DFT results

Within r²SCAN+rVV10, GaN with 8.33% cation-site In doping in the layered-hexagonal (h-BN-type) phase, layers held planar (Ga44In4N48 SQS supercell, one configuration, coherent with wurtzite (0001) at -1% biaxial strain) is found to have a Bader charge of Ga (average) of 1.69 e, a Bader charge of In (average) of 1.66 e and a Bader charge of N (average) of -1.68 e.
Within r²SCAN+rVV10, polar orthorhombic (Pca21) Hf0.5Zr0.5O2 with Ga on 3.12% of the cation sites and P on 3.12% of the cation sites (stress-free, one quasi-random Hf15Zr15GaPO64 cell) is found to have a Bader charge of Ga (average) of 2.00 e, a Bader charge of Hf (average) of 2.73 e, a Bader charge of Zr (average) of 2.69 e, a Bader charge of P (average) of 3.84 e and a Bader charge of O (average) of -1.36 e.
GaN in the NaCl (B1) structure containing 25% magnesium and 8.33% tungsten on the metal sites (fully relaxed, single Ga32Mg12W4N48 SQS) was studied in r²SCAN+rVV10, where its Bader charge of Ga (average) equals 1.73 e, its Bader charge of Mg (average) equals 1.72 e, its Bader charge of W (average) equals 2.61 e and its Bader charge of N (average) equals -1.80 e.
planar-constrained hexagonal h-GaN with 4.17% of the cations replaced by Be and 4.17% by Si (fully relaxed, single Ga44Be2Si2N48 SQS) was studied in r²SCAN+rVV10, where its Bader charge of Ga (average) equals 1.71 e, its Bader charge of Be (average) equals 1.74 e, its Bader charge of Si (average) equals 3.12 e and its Bader charge of N (average) equals -1.76 e.